Calculated properties

When orthorhombic Al₅AsTe₃Se in Imm2 is calculated with DFT-r2SCAN (remark: doubtful: the cell and its end members may not have kept one structure), the energy of mixing from Al5AsSe4 and Al5AsTe4 in the Immm structure is 11.65 meV/atom.